Computed values

| Formula | Case | Method | Remark | Interaction energy (1.2 Å apart) [eV] | Interaction energy (1.3 Å apart) [eV] | Interaction energy (1.4 Å apart) [eV] | Interaction energy (1.5 Å apart) [eV] | Interaction energy (1.6 Å apart) [eV] | Interaction energy (1.8 Å apart) [eV] |
|---|---|---|---|---|---|---|---|---|---|
| isolated system of one neutral barium atom and one neutral lead atom | zero of energy at infinitely separated atoms, lowest electronic state obtained | scalar-relativistic MP2 | not checked against measurements; lacks spin-orbit coupling, which matters here | 171.7 | 117.1 | 81.12 | 56.66 | 39.69 | 19.29 |